Simulation summary

r2SCAN with HSE06 band edges predicts that Ta on AlN(000-1) (remark: this method failed its lab check) has an electron injection barrier of 1.98 eV and a hole injection barrier of 3.63 eV. r2SCAN with hybrid band edges predicts that a WS2 monolayer channel with an a-Ga2Ti2O7 dielectric (remark: a learned potential made the glass; this method failed its lab check) has a ΔE_c (Ga2Ti2O7 relative to WS2) of 0.601 eV and a ΔE_v (hole barrier) of 2.67 eV. r2SCAN with HSE06 band edges gives a Ti2Pd3/4H-SiC (000-1) Schottky contact (remark: this method failed its lab check) an electron injection barrier of 1.42 eV and a hole injection barrier of 1.72 eV. r2SCAN+rVV10 with HSE06 band edges predicts that Pa-3 CuS2(100) on F-43m InP(100) (remark: this method failed a lab check: a barrier's change between two metals on one substrate) has an electron injection barrier of 0.79 eV and a hole injection barrier of 0.59 eV.